Calculations on CsCm(SeO4)2 (space group P-3) with r2SCAN yield a calculated Eg (direct) of 4.01 eV.
With r2SCAN+rVV10 shifted to the HSE06 gap, we obtain for monoclinic Rb2CeU2Se6 (space group C2/m, monoclinic) a n∞ of 2.81, an electronic dielectric constant of 7.88, a real refractive index (589 nm) of 2.04, a long-wavelength Δn of 1.330, a birefringence value (Δn) at λ = 589 nm of 0.316 and an optical absorption edge at 1 μm⁻¹ (direct transitions only) of 0.83 eV.
With r2SCAN, we obtain for hexagonal MgPtZn4 (space group P6/mmm, hexagonal) a Pt 5d orbital occupancy per atom of 9.4, a Pt 5d-band center vs. EF (occupied states) of -3.85 eV, a Zn 3d orbital occupancy per atom of 10 and a Zn 3d-band center vs. EF (occupied states) of -8.05 eV.
Calculations on Mn2Ni (space group I41/amd) with r2SCAN (remark: metallic, and in good metals electrons carry most of the heat) yield a bulk/shear modulus ratio of 1.76, a longitudinal sound velocity of 5.36 km s⁻¹, a transverse wave speed cT of 3.05 km s⁻¹, a mean acoustic wave velocity of 3.39 km s⁻¹, a Debye temperature θD of 433 K and a κ_min of 1.2 W/mK.